Calculated properties

We ran r2SCAN+rVV10 on Ce2 K2 Pu1 S6 [C2/m, no. 12] and found that its average QTAIM charge of K is 0.82 e, its average QTAIM charge of Ce is 1.94 e, its average QTAIM charge of Pu is 1.87 e and its average QTAIM charge of S is -1.23 e.
We ran r2SCAN+rVV10 on As2 Hf1 Ra1 [R-3m, no. 166] and found that its average QTAIM charge of Ra is 1.28 e, its average QTAIM charge of Hf is 1.87 e and its average QTAIM charge of As is -1.58 e.
When Au1 Cu2 Zn1 [P4/mmm, no. 123] is calculated with r2SCAN meta-GGA, the average QTAIM charge of Cu is 0.13 e, the average QTAIM charge of Au is -0.70 e and the average QTAIM charge of Zn is 0.44 e.
When Cl8 Co2 K1 Sb1 [R-3, no. 148] is calculated with r2SCAN+U+rVV10, the average QTAIM charge of K is 0.91 e, the average QTAIM charge of Co is 1.22 e, the average QTAIM charge of Sb is 1.72 e and the average QTAIM charge of Cl is -0.63 e.
When C20H24N2O6 [P-1, no. 2] is calculated with r2SCAN+rVV10, the average QTAIM charge of C is 0.36 e, the average QTAIM charge of H is 0.06 e, the average QTAIM charge of O is -1.16 e and the average QTAIM charge of N is -0.82 e.
We ran r2SCAN+U on Bi1 Mn2 O8 Pt1 [Cmmm, no. 65] and found that its average QTAIM charge of Bi is 2.58 e, its average QTAIM charge of Mn is 1.97 e, its average QTAIM charge of Pt is 1.75 e and its average QTAIM charge of O is -1.03 e.
We ran r2SCAN meta-GGA on La5 Mg1 O16 Re3 [P-1, no. 2] and found that its average QTAIM charge of La is 2.20 e, its average QTAIM charge of Mg is 1.76 e, its average QTAIM charge of Re is 2.44 e and its average QTAIM charge of O is -1.25 e.
When Am1 Na6 O6 [R-3, no. 148] is calculated with r2SCAN meta-GGA, the average QTAIM charge of Na is 0.86 e, the average QTAIM charge of Am is 2.44 e and the average QTAIM charge of O is -1.27 e.
When La1 Mg3 Rh8 [R3m, no. 160] is calculated with r2SCAN meta-GGA, the average QTAIM charge of La is 1.45 e, the average QTAIM charge of Mg is 1.61 e and the average QTAIM charge of Rh is -0.79 e.
When Ag2 Al1 Au5 [Pbam, no. 55] is calculated with r2SCAN meta-GGA, the average QTAIM charge of Ag is 0.25 e, the average QTAIM charge of Au is -0.48 e and the average QTAIM charge of Al is 1.92 e.
We ran r2SCAN+U on Ge1 Ni1 O6 Y2 [P2_1/c, no. 14] and found that its average QTAIM charge of Y is 2.25 e, its average QTAIM charge of Ni is 1.31 e, its average QTAIM charge of Ge is 2.51 e and its average QTAIM charge of O is -1.39 e.
When half-Heusler ZrNiGe is calculated with r2SCAN meta-GGA, the average QTAIM charge of Zr is 1.63 e, the average QTAIM charge of Ni is -0.93 e and the average QTAIM charge of Ge is -0.70 e.
When inverse spinel NiAl2O4 [Imma, no. 74] is calculated with r2SCAN+U, the average QTAIM charge of Ni is 1.31 e, the average QTAIM charge of Al is 2.58 e and the average QTAIM charge of O is -1.61 e.
We ran r2SCAN+rVV10 on C5H4ClNO2 [P2_1/c, no. 14] and found that its average QTAIM charge of C is 0.35 e, its average QTAIM charge of H is 0.25 e, its average QTAIM charge of O is -0.96 e, its average QTAIM charge of N is -0.66 e and its average QTAIM charge of Cl is -0.16 e.
We ran r2SCAN meta-GGA on Ca2 N1 Ni1 Pd1 [P4/mmm, no. 123] and found that its average QTAIM charge of Ca is 1.39 e, its average QTAIM charge of Ni is 0.09 e, its average QTAIM charge of Pd is -1.36 e and its average QTAIM charge of N is -1.50 e.
When Co1 Ga2 Hf1 [I4mm, no. 107] is calculated with r2SCAN meta-GGA, the average QTAIM charge of Hf is 1.53 e, the average QTAIM charge of Co is -0.92 e and the average QTAIM charge of Ga is -0.30 e.
When In1 Rh1 Y1 [P-62m, no. 189] is calculated with r2SCAN meta-GGA, the average QTAIM charge of Y is 1.66 e, the average QTAIM charge of Rh is -1.56 e and the average QTAIM charge of In is -0.11 e.
We ran r2SCAN+rVV10 on Au1 Br2 Cl3 Rb6 [C2/m, no. 12] and found that its average QTAIM charge of Rb is 0.84 e, its average QTAIM charge of Au is -0.78 e, its average QTAIM charge of Br is -0.83 e and its average QTAIM charge of Cl is -0.86 e.
When YScSe3 [C2] is calculated with r2SCAN+rVV10, the average QTAIM charge of Y is 1.94 e, the average QTAIM charge of Sc is 1.81 e and the average QTAIM charge of Se is -1.25 e.
When Ca2 Ga2 Ni4 Y1 [C2/m, no. 12] is calculated with r2SCAN meta-GGA, the average QTAIM charge of Ca is 1.29 e, the average QTAIM charge of Y is 1.66 e, the average QTAIM charge of Ni is -0.87 e and the average QTAIM charge of Ga is -0.37 e.
When Cl6 In3 La1 [P2_1/c, no. 14] is calculated with r2SCAN+rVV10, the average QTAIM charge of La is 2.10 e, the average QTAIM charge of In is 0.80 e and the average QTAIM charge of Cl is -0.75 e.
We ran r2SCAN meta-GGA on Au6In [R-3] and found that its average QTAIM charge of Au is -0.12 e and its average QTAIM charge of In is 0.73 e.
When Rh3Ir2Cu [P4/mmm] is calculated with r2SCAN meta-GGA, the average QTAIM charge of Rh is 0.00 e, the average QTAIM charge of Ir is -0.08 e and the average QTAIM charge of Cu is 0.16 e.
When Cl9 Cs3 In2 [R-3c, no. 167] is calculated with r2SCAN+rVV10, the average QTAIM charge of Cs is 0.88 e, the average QTAIM charge of In is 1.73 e and the average QTAIM charge of Cl is -0.68 e.